[DFT (LDA)] B1-MgO/B1-BeO (110) superlattice, 2 and 1 cation planes in turn, stress-free (remark: not checked against measurements): energy relative to 0.667 rock-salt MgO + 0.333 wurtzite BeO = 325.0 meV per formula unit